Calculations on a neutral Ag vacancy (site 3 of 3) in NiAg3In6 (P3m1) (30-atom cell) with WC yield a density of states within about 0.4 eV of the Fermi level of 0.354 states/eV per atom.
Calculations on a 2D form of monoclinic MnSnSe4 (C2/m) (layer count 1) with LDA (remark: doubtful) yield a work function of 5.78 eV.
With PBEsol, we obtain for a calcium atom occupying a barium lattice site in monoclinic BaYMnS4 (P21/m) (sublattice concentration 1/4) a lattice constant a of 6.479 Å, a lattice constant b of 6.039 Å, a lattice constant c of 8.322 Å, a mean distance from the doped site to its 8 nearest neighbours of 3.094 Å and a change in volume per atom of -2.194 %.
Calculations on a (100) slab of orthorhombic In2SnTeO8 (Cmmm) (10.0 Å thick film) with HISS+SOC (remark: doubtful: the gap is so narrow that the bands may be crossed or inverted) yield a calculated smallest direct gap of 0.123 eV.
With HSE06, we obtain for a (11-20) slab of hexagonal AgIn3 (P-6m2) (6.5 Å thick film) (remark: doubtful) a density of states within about 0.2 eV of the Fermi level of 0.314 states/eV per atom.
Calculations on an indium atom occupying a silicon lattice site (site 1 of 2) in pseudowollastonite-type strontium metasilicate (sublattice concentration 1/6) with r²SCAN yield a lattice constant a of 12.45 Å, a lattice constant b of 7.162 Å, a lattice constant c of 11.10 Å, a mean distance from the doped site to its 4 nearest neighbours of 2.019 Å and a change in volume per atom of 2.981 %.
Calculations on a sulfur atom occupying an oxygen lattice site (next to 2 Te) in orthorhombic calcium tellurate (CaTeO4) (Pbcn) (sublattice concentration 1/32) with HSE06 (remark: doubtful) yield a substitution energy of 3.12 eV.
With PBEsol, we obtain for the (010) surface of CoNiTe4 (C2/m) (5.7 Å film) a work function of 4.76 eV.
With EAM (force field), we obtain for Co3CuAl2 (P3m1) (remark: doubtful: it relaxed to a cell whose proportions differ from the given one's by over 8%; without LO-TO splitting) a highest zone-center phonon frequency of 306 cm⁻¹.
Calculations on a (0001) slab of trigonal Ir2Rh (P-3m1) (6.6 Å thick film) with PET-OMAD-S (machine-learned potential) yield a surface energy of 2.52 J/m².
With SevenNet-l3i5 (machine-learned potential), we obtain for a (100) slab of tetragonal Sc2BiO (P4/nmm) (10.5 Å thick film) a surface energy of 0.75 J/m².
With OFR2, we obtain for a silver atom occupying a copper lattice site (8-fold site) in orthorhombic YCu3Ga2 (Cmmm) (sublattice concentration 1/18) a density of states within about 0.4 eV of the Fermi level of 0.370 states/eV per atom.
Calculations on monoclinic Cd5ZnS5Te (Cm) with r²SCAN yield a lattice constant a of 15.47 Å, a lattice constant b of 4.172 Å and a lattice constant c of 9.945 Å.
With r²SCAN, we obtain for a lanthanum atom occupying a strontium lattice site in orthorhombic strontium scandate (SrSc2O4) (Cmcm) (sublattice concentration 1/6) a calculated widest gap near the Fermi level of 3.212 eV and a calculated gap between filled and empty levels of 0.000 eV.
With LDA, we obtain for a neutral missing indium atom (site 2 of 3) in monoclinic In6P5As (C2) (simulation box of 36 atoms) a calculated widest gap near the Fermi level of 0.320 eV and a calculated gap between filled and empty levels of 0.000 eV.
With optB88-vdW, we obtain for tetragonal Pt2Ni3 (I4/mmm) a density of states within about 0.2 eV of the Fermi level of 1.738 states/eV per atom, a spin polarisation near the Fermi level of -49.56 % and a largest spin moment on one atom of 0.645 μB.
With AM05, we obtain for Nb2MoSi2 (P4/mbm) a density of states within about 0.4 eV of the Fermi level of 0.644 states/eV per atom.
With PBEsol, we obtain for the (101) surface of Si4C (I41/amd) (10.4 Å film) a density of states within about 0.2 eV of the Fermi level of 0.241 states/eV per atom.
With PBEsol, we obtain for orthorhombic KNaPdSe2 (Cmc21) a transverse speed of sound in a polycrystal of 1.879 km/s and an elastic Debye temperature of 214.7 K.
Calculations on monoclinic Cs2KCr3Te6 (C2/m) with r2SCAN+rVV10 yield a hole mass (harmonic mean over directions) of 0.399 m_e and a largest spin moment on one atom of 3.401 μB.
With r2SCAN+rVV10, we obtain for a (10-10) slab of hexagonal CoSn8 (P-62m) (13.9 Å thick film) (remark: doubtful: it includes the strain energy of another functional's geometry) a surface energy of 0.42 J/m².
Calculations on triclinic KNa2YBr5Cl (P1) with vdW-DF-C09 (remark: doubtful) yield a mean electron effective mass of 4.07 electron masses.
Calculations on a neutral missing cobalt atom in rhombohedral Sc4CoPd2Zn (R-3m) (32 atoms per supercell, pure elements as reference) with AM05 (remark: doubtful: it includes the strain energy of another functional's geometry) yield a formation energy of 1.07 eV.
With r2SCAN+SOC, we obtain for a (001) slab of orthorhombic Zr3NbN3 (Cmcm) (9.2 Å thick film) a surface energy of 1.67 J/m².
With r2SCAN+D4, we obtain for an arsenic atom occupying a selenium lattice site in a sheet of Bi2S2Se (sublattice concentration 1/7) a net spin moment of the cell of 1 μB and a largest spin moment on one atom of 0.294 μB.
With r²SCAN, we obtain for WFe2Ni (I-4m2) a density of states within about 0.2 eV of the Fermi level of 0.598 states/eV per atom, a mean Fermi velocity of 3.651 10⁵ m/s, a spin polarisation near the Fermi level of -36.51 % and a largest spin moment on one atom of 2.564 μB.
Calculations on Sc6RuGe2 (P-62m) with PBEsol yield a calculated band gap of 0.00 eV.
Calculations on Hf substituting for Ta in Ta4Mo5 (I4/mmm) (1 in 12) with rev-vdW-DF2 yield a density of states within about 0.4 eV of the Fermi level of 0.708 states/eV per atom.
Calculations on hexagonal Y3Cu2AgAl3 (P-6) with PET-MAD-S 1.6 (machine-learned potential) yield a bulk modulus of 78 GPa.
With HSE06, we obtain for a molybdenum atom occupying a hafnium lattice site in hexagonal Hf2NiAl3 (P63/mmc) (sublattice concentration 1/12) a density of states within about 0.4 eV of the Fermi level of 0.562 states/eV per atom.
Calculations on the (100) surface of CaRh2GeP (I4mm) (10.1 Å film) with r2SCAN+D3(BJ) yield a work function of 4.01 eV.
Calculations on a (110) slab of cubic IrCoGe2 (Fm-3m) (4.2 Å thick film) with r²SCAN yield a net magnetic moment of 0.43 μB per atom.